First-principles data

With r2SCAN, we obtain for Si on the Mo site at the (103)[010] symmetric tilt grain boundary in C11b MoSi$_2$ (substituting on the most open Mo site, one antisite atom per 0.99 nm²) (remark: not checked against measurements) a segregation energy relative to a substitutional site in bulk MoSi$_2$ (negative = favorable segregation) of -0.86 eV.
With PBEsol, we obtain for Mn substituting for Si at the coincidence interface of tetragonal MoSi$_2$(110) with β-Si$_3$N$_4$(0001) (one solute atom per 0.53 nm², matched at 3:1 surface cells, rotated by 29.9°, Si3N4 strained by 3.1% and 2.8%) (remark: not checked against measurements; an idealized interface, with no sites tried inside the Si3N4) an E$_{seg}$,min (from a substitutional site in bulk MoSi$_2$, negative if bound) of -1.36 eV.